formula  case  theory  remark  NQCC C_Q for Ga-71 [MHz]
non-crystalline InGaZnO4 formed by cooling at 270 kelvin per picosecond  Ga atom (bonded to 4 O at 1.80 to 1.89 Å) (the higher in coupling of 2 such), no defects, quench #5  r2SCAN with semicore states  such values missed their lab check; a learned potential made the glass; the sign means little, as η is near 1  18.6